compound & symmetry & system & method & remark & DOS within ~0.2 eV of E$_{F}$ [states/eV per atom] \\
\hline
HfZrTaS$_{6}$ & Cm, monoclinic & sheet, 2 layers & GGA-PBEsol & - & 0.308 \\
CaBi2 & Cmcm & (001) surface, 9.1 Å film & revPBE+D3(BJ) & doubtful & 0.450 \\